Computed values

GaAs0.6875P0.3125/Hg0.1875Zn0.375Mg0.4375S0.4375Se0.5625 interface, strained to GaAs (110)
functional: HSE06+SOC
remark: this method failed a lab check: barrier for electrons
conduction band lineup (second layer measured from the first layer): -0.254 eV

Al0.875Ga0.125P0.6875Sb0.3125/AlAs interface, strained to Al0.875Ga0.125P0.6875Sb0.3125 (110)
functional: HSE06+SOC
conduction band lineup (second layer measured from the first layer): 0.102 eV
valence band lineup (first layer measured from the second layer): 0.402 eV
theoretical Eg(first layer): 1.48 eV
theoretical Eg(second layer): 1.99 eV

InP0.5625Sb0.4375/InP0.4375Sb0.5625 interface, strained to InP0.5625Sb0.4375 (110)
functional: HSE06+SOC
conduction band lineup (second layer measured from the first layer): 0.0771 eV
valence band lineup (first layer measured from the second layer): -0.168 eV
theoretical Eg(first layer): 0.494 eV
theoretical Eg(second layer): 0.403 eV

Si/Ge0.96875Sn0.03125 interface, strained to Si0.25Ge0.75 (001)
functional: HSE06+SOC
conduction band lineup (second layer measured from the first layer): 0.687 eV
valence band lineup (first layer measured from the second layer): -0.723 eV
theoretical Eg(first layer): 0.627 eV
theoretical Eg(second layer): 0.591 eV